Computed values

compound, space group, case, experiment, functional, remark, electron work function [eV]
(111)-oriented Cu3Au-type Pt3Zn surface, -, 4.5 Å film, -, RPBE, -, 5.15
(11-20)-oriented WC-type NbN surface, -, 7.4 Å film, NbN (phase not stated): work function 3.92 eV, DFT (LDA), -, 4.33
CaSiTe3, R3m, "two-dimensional crystal, 2 layers", -, rev-vdW-DF2, doubtful, 4.99
(110)-oriented Ga2PAs surface, C2/m, 7.6 Å film, -, PBEsol+D3+SOC, doubtful, 5.13
NbP, I41md, "(110) surface, 4.7 Å film", -, DFT (PBE), -, 4.78
PtFe3, -, "slab model of the (111) surface, about 9 Å thick, with Mn for the outermost Fe", -, DFT (PBEsol), -, 4.56
(010)-oriented Al4TaTi surface, Amm2, 3.9 Å film, -, DFT (PBE), -, 3.86
(110)-oriented Al2NiCo surface, P4/mmm, 8.0 Å film, -, DFT (PBEsol), -, 4.89
In, -, "slab model of the (0001) surface, about 8 Å thick, with Ag for the outermost In", -, DFT (PBE), -, 4.22
1T-CrTe2, P-3m1, "two-dimensional crystal, 1 layer", -, PW91, -, 5.22
ZnCdO2, -, "(110) film, about 9 Å thick ({100} on the underlying cubic axes), with Sr for the outermost Cd", -, DFT (PBEsol), -, 2.57
TiNi, -, "slab model of the (010) surface, about 10 Å thick, with Pt for the outermost Ni", -, DFT (PBEsol), -, 4.71
(11-20)-oriented Hf4C3N surface, R-3m, 8.1 Å film, -, DFT (PBEsol), -, 3.62
Ge3C, P-6m2, "(11-20) surface, 9.0 Å film", -, DFT (PBEsol), doubtful, 4.41
(010)-oriented WVSi4 surface, Cmmm, 7.8 Å film, -, optB88-vdW, -, 4.45
GdPt3, Pm-3m, "(111) surface, 4.7 Å film", -, DFT (PBEsol), -, 4.00
SiGeS2Se2, -, two-dimensional crystal, -, WC, "doubtful: the k-mesh, or the interpolation on it, may be too coarse", 5.49
(11-20)-oriented NbGeCSi surface, P3m1, 7.3 Å film, -, PW91, -, 3.87
(110)-oriented Cu5Ni surface, C2/m, 9.8 Å film, -, DFT (PBE), -, 4.50
RuIr, -, "(0001) film, about 9 Å thick ({0001} on the underlying hexagonal axes), with Rh for the outermost Ir", -, DFT (LDA), -, 5.49
(100)-oriented epsilon-InAu3 surface, -, 7.0 Å film, -, DFT (LDA), -, 5.14
(100)-oriented η2-CuAl surface, -, 15.9 Å film, -, revPBE, -, 3.82
(001)-oriented B20 CoGe surface, P213, 13.9 Å film, -, DFT (LDA), -, 4.53
(100)-oriented Os2LuSi2 surface, I4/mmm, 4.1 Å film, -, DFT (PBE), -, 4.49
orthorhombic Cu2GeSe3, Imm2, "(100) surface, 10.1 Å film", -, DFT (PBE), -, 4.96
(100)-oriented B27 TiSi surface, -, 6.5 Å film, -, DFT (PBE), -, 2.94
(110)-oriented HfTiCN surface, P4/mmm, 6.8 Å film, -, DFT (PBE), -, 3.09
zuktamrurite (FeP2), -, "(010) facet, 14.0 Å film", -, DFT (LDA), doubtful, 5.41
(110)-oriented GaRhLi2 surface, F-43m, 6.3 Å film, -, DFT (PBEsol), -, 3.73
(110)-oriented Hg2K surface, Imma, 11.2 Å film, -, DFT (PBE), -, 2.76
WMoTe4, -, "Sb substituting for Te (next to 2 Mo and 1 W) in a sheet, 1 in 24", -, DFT (r2SCAN), doubtful, 4.97
(100)-oriented CoRuGeSi surface, P21, 9.3 Å film, -, DFT (r2SCAN), doubtful, 4.44